DFT results

Compound  Symmetry  System  Theory  Remark  Result
antiperovskite Co4N  -  fixed Mn4N cell  DFT (LDA)  -  net magnetic moment μ 1.2 μ_B/atom
trigonal PbSb2O6  P-31m  +1% isotropic strain within the (11-20) plane  PET-MAD-S 1.6 (machine-learned potential)  -  strain energy Es 1.481 meV per atom; average of the two in-plane principal stresses (tension taken as positive) 1.568 GPa
trigonal ordered Sc0.5In0.5N  P3m1  -  DFT-PBE  -  second-order elastic constant C33 162.7 GPa; second-order elastic constant C44 47.17 GPa; Poisson's ratio νH in the Hill approximation 0.335; longitudinal acoustic velocity (polycrystalline average) 6.165 km s⁻¹; isotropic aggregate VS 3.072 km s⁻¹; θD from the mean sound velocity 413.5 K
trigonal ordered Cd0.5Zn0.5Se  P3m1  -  DFT-PBEsol  -  hole eff. mass (directional harmonic avg.) 0.194 m_0
trigonal Si2CGe  P3m1  -  PBE+D3(BJ)  -  volume 15 Å³/atom
WTi3C4  R-3m  +0.8% biaxial strain in the (10-10) plane  DFT-PBEsol  -  lattice parameter c 30.16 Å; density 7.723 g/cm^3; mean nearest-neighbor separation 2.148 Å; shortest center-to-vertex distance in the W coordination polyhedron 2.157 Å; longest W bond length in the first coordination shell 2.166 Å; lattice strain perpendicular to the (10-10) planes -0.443 %
trigonal Mo2AlN3  P-3m1  at 1.5 GPa  DFT-PBEsol  -  electronic density of states near the Fermi level (within about 0.2 eV) 0.389 states/eV per atom
tetragonal B7N6As  I-4m2  -  SevenNet-l3i5 (machine-learned potential)  doubtful: it relaxed to a cell whose proportions differ from the given one's by over 8%  second-order elastic constant C44 139.1 GPa
tetragonal Fe2Co2PtNi  P4mm  +2.4% isotropic strain within the (001) plane  MACE-MPA-0 (machine-learned potential)  -  volume 12 Å³/atom
tetragonal ordered Hf0.5Ti0.5SiO4  I-4m2  -  DFT-PBEsol  -  E_f -3.1 eV atom⁻¹
hexagonal NiCoIn  P63/mmc  at 16 GPa  DFT-PBE  -  volume 13 Å³/atom
gamma-CsPbBr3  -  -  HSE06@PBE  -  theoretical minimum vertical band gap 2.702 eV
perovskite CdVO3  Pnma  -  DFT (LDA)  doubtful  E_f -2.1 eV atom⁻¹
C15 MgZn2  Fd-3m  -  PET-OMat-S (machine-learned potential)  -  softest optical mode frequency at q = 0 (negative if unstable) 72.94 cm-1
Fe2CoMnNi4  Pmmm  -  optB88-vdW  -  net magnetic moment μ 1.6 μ_B/atom
cubic MnGa2O4  Fd-3m  under uniaxial strain of +3% in the [110] direction  DFT-PBEsol  -  electron effective mass 0.26 m_0
MgScLuGe2  Cmmm  -  SevenNet-l3i5 (machine-learned potential)  without LO-TO splitting  ω_max(Γ) 225 cm-1
monoclinic ordered In0.5Ga0.5P0.5As0.5  Cm  -  revPBE+D3(BJ)  -  theoretical band gap 0.4 eV
monoclinic SnTiI8  P2  -  DFT (LDA)  -  theoretical minimum vertical band gap 0.537 eV
InGa3Al2N6  P-4m2  -1.5% biaxial strain in the (110) plane  DFT-PBE  -  volume 12 Å³/atom
rhombohedral ScBi2FeO6  R3  -  DFT-PBE  -  cell length a 5.714 Å; lattice parameter c 14.40 Å; density 7.519 g/cm^3; mean nearest-neighbor separation 2.071 Å; shortest center-to-vertex distance in the Fe coordination polyhedron 1.980 Å; longest Fe bond length in the first coordination shell 2.199 Å
hexagonal Mn3Pt  P63/mmc  under uniaxial strain of +3% in the [1-100] direction  DFT-PBE  -  electronic density of states at the Fermi level N(EF) 0.502 states/eV per atom
ZrMo2O8  -  sheet  DFT-r2SCAN  -  theoretical minimum vertical band gap 3.773 eV
Ba2TiSnO6  P4/mmm  -1.5% biaxial strain in the (001) plane, other dimensions held  DFT-PBEsol  -  average of the two in-plane principal stresses (tension taken as positive) -6.430 GPa